According to RPBE//r²SCAN+rVV10, the reaction OH(surface) + HF(g) → F(surface) + H2O(g) on hydroxylated bixbyite In2O3(111), with 3.4 bridging OH per nm², after replacing 0.6 OH per nm² by F (1.78 nm² cell) (remark: not checked against measurements) has a mean energy change of the reaction on going from zero to this coverage of -0.49 eV.

At the RPBE//r²SCAN+rVV10 level, the reaction HCl(g) → HCl(surface, split or whole) on initially bare β-Si3N4(10-10), after adsorbing 1.5 HCl per nm² (1.32 nm² cell) (remark: not checked against measurements; a rebuilt layer, which a real surface needn't reach) shows a mean energy change of the reaction on going from zero to this coverage of -3.73 eV and an interval-averaged reaction energy (coverage from 0.8/nm² to the current coverage) of -3.82 eV.

According to HSE06//r²SCAN+rVV10, the reaction OH(surface) + 1/2 Cl2(g) → Cl(surface) + 1/2 O2(g) + 1/2 H2(g) on α-quartz SiO₂(0001), 9.7 geminal silanols/nm², after 9.7 OH/nm² were exchanged for Cl (in-plane supercell area: 1.44 nm2) (remark: not checked against measurements; a rebuilt layer, which a real surface needn't reach) has a mean energy change of the reaction on going from zero to this coverage of 2.21 eV.

According to r²SCAN+rVV10, the reaction 1/2 N2(g) → N(surface) on initially bare Mo(100), after adsorbing 10.1 N per nm² (0.79 nm² cell) (remark: this method missed its lab check; a rebuilt layer, which a real surface needn't reach; r2SCAN+rVV10's magnetism here may be an artefact) has a mean energy change of the reaction on going from zero to this coverage of -2.14 eV and an interval-averaged reaction energy (coverage from 7.6/nm² to the current coverage) of -1.89 eV.

At the RPBE//r²SCAN+rVV10 level, the reaction H(surface) + 1/2 Br2(g) → Br(surface) + 1/2 H2(g) on Si0.5Ge0.5(100)-(2×1), with one H on each dimer atom, after replacing 1.6 H per nm² by Br (1.23 nm² cell) (remark: r2SCAN+rVV10 missed its lab check on metals; one random arrangement of the alloy) shows a mean energy change of the reaction on going from zero to this coverage of -1.18 eV.

At the rev-vdW-DF2//r²SCAN+rVV10 level, the reaction Br(g) → Br(surface) on clean Al(111) surface after uptake of 4.8 Br atoms/nm² (in-plane supercell area: 0.83 nm2) (remark: r2SCAN+rVV10 missed its lab check; a rebuilt layer, which a real surface needn't reach) shows a mean energy change of the reaction on going from zero to this coverage of -3.03 eV.

According to r²SCAN+rVV10, the reaction HCl(g) → HCl(surface, split or whole) on otherwise bare amorphous InGaZnO₄ slab carrying 7.7 adsorbed HCl per nm² (in-plane supercell area: 1.16 nm2) (remark: not checked against measurements; a rebuilt layer, which a real surface needn't reach; one patch of a glass that a learned potential made) has a mean energy change of the reaction on going from zero to this coverage of -1.76 eV and an interval-averaged reaction energy (coverage from 6.0/nm² to the current coverage) of -1.08 eV.

According to HSE06//r²SCAN+rVV10, the reaction OH(surface) + 1/2 F2(g) → F(surface) + 1/2 O2(g) + 1/2 H2(g) on hydroxylated monoclinic HfO2(-111), with 2.3 terminal OH and 2.3 bridging OH per nm², after replacing 1.5 OH per nm² by F (1.31 nm² cell) (remark: not checked against measurements) has a mean energy change of the reaction on going from zero to this coverage of -0.87 eV.

At the rev-vdW-DF2//r²SCAN+rVV10 level, the reaction HI(g) → I(surface) + 1/2 H2(g) on initially bare NiAl(110), after adsorbing 8.7 I per nm² (0.92 nm² cell) (remark: r2SCAN+rVV10 missed its lab check; a rebuilt layer, which a real surface needn't reach) shows a mean energy change of the reaction on going from zero to this coverage of -1.24 eV.

At the RPBE//r²SCAN+rVV10 level, the reaction H2O(g) → O(surface) + H2(g) on clean Ru(101̄0) surface after uptake of 2.2 O atoms/nm² (in-plane supercell area: 0.92 nm2) (remark: r2SCAN+rVV10 missed its lab check; r2SCAN+rVV10's magnetism here may be an artefact) shows a mean energy change of the reaction on going from zero to this coverage of -0.05 eV.

According to HSE06//r²SCAN+rVV10, the reaction HF(g) → HF(surface, split or whole) on slab of AlN(0001) passivated with NH₂ on ¾ of its uppermost Al atoms and NH₃ on the remaining ¼, at an added HF coverage of 8.0 per nm² (in-plane supercell area: 1.00 nm2) (remark: not checked against measurements; the polar slab has an unscreened field) has a mean energy change of the reaction on going from zero to this coverage of -1.68 eV and an interval-averaged reaction energy (coverage from 6.0/nm² to the current coverage) of -1.65 eV.

According to rev-vdW-DF2//r²SCAN+rVV10, the reaction OH(surface) + HBr(g) → Br(surface) + H2O(g) on GaN(0001), with OH on three in four of the top Ga atoms and H2O on the rest, after replacing 5.7 OH per nm² by Br (1.05 nm² cell) (remark: not checked against measurements; a rebuilt layer, which a real surface needn't reach; the polar slab has an unscreened field; the starting surface has a lower form) has a mean energy change of the reaction on going from zero to this coverage of -0.49 eV and an interval-averaged reaction energy (coverage from 2.9/nm² to the current coverage) of -0.38 eV.

At the RPBE//r²SCAN+rVV10 level, the reaction OH(surface) + HCl(g) → Cl(surface) + H2O(g) on rearranged hydroxylated hexagonal La₂O₃(0001) surface with OH groups, after substitution of Cl for 5.0 OH per nm² (in-plane supercell area: 1.20 nm2) (remark: not checked against measurements; a rebuilt layer, which a real surface needn't reach) shows a mean energy change of the reaction on going from zero to this coverage of -0.83 eV and an interval-averaged reaction energy (coverage from 2.5/nm² to the current coverage) of -0.80 eV.

According to HSE06//r²SCAN+rVV10, the reaction HF(g) → HF(surface, split or whole) on fluorinated (010) face of β-phase Ga₂O₃ in a rearranged configuration with both terminal and bridging F atoms, after adsorbing 1.5 molecules of HF per square nanometer (in-plane supercell area: 1.37 nm2) (remark: not checked against measurements; a rebuilt layer, which a real surface needn't reach) has a mean energy change of the reaction on going from zero to this coverage of -0.71 eV and an interval-averaged reaction energy (coverage from 0.7/nm² to the current coverage) of -0.75 eV.

According to r²SCAN+rVV10, the reaction Cl(g) → Cl(surface) on initially bare Pt(111), after adsorbing 3.7 Cl per nm² (0.80 nm² cell) (remark: this method missed its lab check; r2SCAN+rVV10's magnetism here may be an artefact) has a mean energy change of the reaction on going from zero to this coverage of -2.92 eV.

At the rev-vdW-DF2//r²SCAN+rVV10 level, the reaction HBr(g) → Br(surface) + 1/2 H2(g) on clean Au(100) surface after uptake of 0.7 Br atoms/nm² (in-plane supercell area: 1.34 nm2) (remark: r2SCAN+rVV10 missed its lab check) shows a mean energy change of the reaction on going from zero to this coverage of -0.82 eV.

At the RPBE//r²SCAN+rVV10 level, the reaction 1/2 H2(g) → H(surface) on bare buckled-dimer Ge(100), p(2×2) cell, following hydrogen adsorption to 12.5 × 10¹⁴ cm⁻² (in-plane supercell area: 1.28 nm2) (remark: r2SCAN+rVV10 missed its lab check on metals; a rebuilt layer, which a real surface needn't reach) shows a mean energy change of the reaction on going from zero to this coverage of -0.09 eV and an interval-averaged reaction energy (coverage from 9.4/nm² to the current coverage) of 0.26 eV.

According to r²SCAN+rVV10, the reaction H(g) → H(surface) on initially bare CoSi2(111), ending in a Si-Co-Si trilayer, after adsorbing 12.8 H per nm² (in-plane supercell area: 1.10 nm2) (remark: not checked against measurements) has a mean energy change of the reaction on going from zero to this coverage of -2.77 eV.

According to HSE06//r²SCAN+rVV10, the reaction HBr(g) → HBr(surface, split or whole) on initially clean anatase TiO₂(101) after adsorption of 1.7 HBr/nm² (in-plane supercell area: 1.16 nm2) (remark: not checked against measurements) has a mean energy change of the reaction on going from zero to this coverage of -0.97 eV and an interval-averaged reaction energy (coverage from 0.9/nm² to the current coverage) of -1.10 eV.

At the RPBE//r²SCAN+rVV10 level, the reaction N(surface) + H2O(g) + 1/2 H2(g) → O(surface) + NH3(g) on initially bare cubic TaN(100), after replacing 1.3 N per nm² by O (0.77 nm² cell) (remark: not checked against measurements; a rebuilt layer, which a real surface needn't reach; r2SCAN+rVV10's magnetism here may be an artefact; the starting surface has a lower form) shows a mean energy change of the reaction on going from zero to this coverage of -1.51 eV.

According to RPBE//r²SCAN+rVV10, the reaction Cl(g) → Cl(surface) on chlorine-modified NiSi(010) (initially bare, 14.2 adsorbed Cl/nm², Pnma indexing with b as the smallest lattice constant) (in-plane supercell area: 1.13 nm2) (remark: not checked against measurements; a rebuilt layer, which a real surface needn't reach; the starting surface has a lower form) has a mean energy change of the reaction on going from zero to this coverage of -2.62 eV.

At the rev-vdW-DF2//r²SCAN+rVV10 level, the reaction 1/2 H2(g) → H(surface) on clean Cu(100) surface after uptake of 1.0 H atoms/nm² (in-plane supercell area: 1.01 nm2) (remark: r2SCAN+rVV10 missed its lab check) shows a mean energy change of the reaction on going from zero to this coverage of -0.10 eV.

At the r²SCAN+rVV10 level, the reaction HCl(g) → Cl(surface) + 1/2 H2(g) on Cl adsorbed on clean GaAs(110), coverage 4.4 nm⁻² (in-plane supercell area: 1.35 nm2) (remark: this method missed its lab check on metals; a rebuilt layer, which a real surface needn't reach) shows a mean energy change of the reaction on going from zero to this coverage of -0.97 eV.

According to RPBE//r²SCAN+rVV10, the reaction 1/2 Br2(g) → Br(surface) on initially bare Ag(100), after adsorbing 9.0 Br per nm² (1.33 nm² cell) (remark: r2SCAN+rVV10 missed its lab check; a rebuilt layer, which a real surface needn't reach) has a mean energy change of the reaction on going from zero to this coverage of -0.91 eV and an interval-averaged reaction energy (coverage from 6.0/nm² to the current coverage) of -0.35 eV.